{"formula": "CoPd", "case": "thin film exposing the (0001) face, ≈8-Å-thick layer, film plane {111} in the underlying cubic frame", "xc": "PBEsol+DMFT", "largest lasting magnetic moment of any d shell in the paramagnetic regime [Bohr magnetons]": 1.327, "maximum equal-time d-shell moment [Bohr magnetons]": 1.811, "effective mass enhancement": 2.956}